DFT results

| Compound | Space group | Functional | Result |
|---|---|---|---|
| Tl4CeSe4 | C2/m | r2SCAN+rVV10 | hole mass (along b) 0.60 m_e; hole mass (at 2° from a) 1.1 m_e; hole mass (at 2° from the normal to the ab plane) 9.4 m_e |
| BaNi2F6 | P-31m | r2SCAN+U shifted to the HSE06 gap | onset of direct absorption at 1 per μm 6.36 eV; theoretical onset above band gap 0.18 eV; onset of direct absorption at 10 per μm 8.34 eV; direct absorption at 589 nm 0.00 per μm; efficiency of an ideal solar cell 0.5 μm thick by direct absorption 0.0 % |
| Sr2YWO6 | P21/c | r2SCAN+U shifted to the HSE06 gap | refractive index at long wavelengths 2.16; electronic permittivity 4.65; refractive index at 589 nm 1.90; birefringence at long wavelengths 0.034; birefringence at 589 nm 0.213; onset of direct absorption at 1 per μm 1.62 eV |
| Ni2IrTe4 | C2/m | DFT-r2SCAN | nearest neighbours (Ni–Te) 2.56 Å; nearest neighbours (Ir–Te) 2.69 Å |
| Sc2AgGa2 | P4/mbm | DFT-r2SCAN | interband ε2 (0.5 eV) 49; interband ε2 (0.75 eV) 35; interband ε2 (1 eV) 39; interband ε2 (1.25 eV) 23; interband ε2 (1.5 eV) 17; interband ε2 (2 eV) 18 |
| LaEuBr4 | C2/c | r2SCAN+rVV10 | net magnetic moment 1.17 μB per atom |
| MoGaAl | P1 | DFT-r2SCAN | elastic constant (C44) 76.4 GPa; elastic constant (C55) 64.1 GPa; elastic constant (C66) 92.9 GPa; elastic constant (C14) 5.5 GPa; elastic constant (C15) -15.8 GPa; elastic constant (C16) -7.0 GPa |
| ZrAlSi | Cmcm | DFT-r2SCAN | states at the Fermi level 0.46 per eV per atom |
| Ag5SeF2 | Cm | DFT-r2SCAN | states at the Fermi level 0.20 per eV per atom |
| CaRhPdGa2 | I-4m2 | DFT-r2SCAN | field gradient Vzz (Ca) -2.29 ×10²¹ V/m²; field gradient's asymmetry (Ca) 0.00; quadrupole coupling size (Ca) 2.25 MHz; highest NQR line (Ca) 0.483 MHz; field gradient Vzz (Rh) 0.78 ×10²¹ V/m²; field gradient's asymmetry (Rh) 0.00 |
| TlAlF4 | P4/mmm | DFT-r2SCAN | gap slope with pressure 1.2 meV/GPa; theoretical gap slope with log volume -0.08 eV; theoretical least direct gap slope with log volume 0.64 eV; hydrostatic bulk modulus 65.9 GPa |
| AgIrS2 | P2/c | DFT-r2SCAN | distance to the next valence band 0.55 eV |